Computed values

Crystal; Symmetry; Case; Functional; Remark; Change in cell volume [%]
tetragonal iron platinum nickel nitride (Fe2PtNiN); P4/mmm, no. 123; at 5 gigapascals; PBEsol; -; -1.936
ZnTe; P63/mmc; at 4 GPa; PBEsol; -; -7.938
tetragonal CSe2 (carbon diselenide); P42/mnm, no. 136; at 4.5 gigapascals; r²SCAN+rVV10; -; -24.86
rhombohedral TiMoCN; R3m, no. 160; at 9 gigapascals; r2SCAN; -; -2.722
orthorhombic In3GaTe2S2; F222, no. 22; at 3 gigapascals; r2SCAN; doubtful: the k-mesh, or the interpolation on it, may be too coarse; -9.646
rhombohedral PdCo3GeSi3; R3, no. 146; at 10 gigapascals; r2SCAN; -; -4.292
trigonal Si6C5Sn; P3m1, no. 156; at 1.5 gigapascals; r²SCAN+rVV10; -; -1.823
Hf4MnFe3; P4/mmm; at 4 GPa; r2SCAN; -; -2.201
rhombohedral Co-Al compound Co6Al; R-3, no. 148; at 3 gigapascals; r2SCAN; -; -1.593
tetragonal Sr-Mn-Sn compound SrMnSn; P4/nmm, no. 129; at 0.5 gigapascals; r2SCAN; -; -1.237
Sc3YN2; P63/mmc; at 6 GPa; r2SCAN; -; -5.539
Ni3Sn; P63/mmc; at 8 GPa; r2SCAN; -; -3.838
triclinic C6H8N3O5Re; P-1, no. 2; at 6 gigapascals; r²SCAN+D3(BJ); -; -17.26
rhombohedral TiMoSi6C8; R3m, no. 160; at 5 gigapascals; r2SCAN; -; -2.197
MgYCu2; P63/mmc; at 10 GPa; r2SCAN; -; -10.03
Fe3Sn2; R-3m; at 4.5 GPa; PBEsol; -; -3.619
TiSe2; R-3m; at 8 GPa; r²SCAN+D3(BJ); -; -14.57
monoclinic S (sulphur); P21/c, no. 14; at 4 gigapascals; r²SCAN+D3(BJ); -; -16.50
hexagonal nickel antimonide (Ni3Sb); P63/mmc, no. 194; at 10 gigapascals; r2SCAN; -; -4.673
rhombohedral Ta-Fe-Co-Sn compound Ta3FeCo7Sn; R3m, no. 160; at 6 gigapascals; PBEsol; -; -2.349
layered perovskite distrontium ruthenate; I4/mmm, no. 139; at 10 gigapascals; r2SCAN; -; -5.688
tetragonal Mg-Mn-Ru-Ga compound MgMnRu4Ga2; P4/mmm, no. 123; at 2.5 gigapascals; PBEsol; -; -1.160
WS2; P-6m2; at 1.5 GPa; HSE06+D3; -; -3.455
trigonal Al4N2AsSb; P3m1, no. 156; at 20 gigapascals; PBEsol; -; -14.26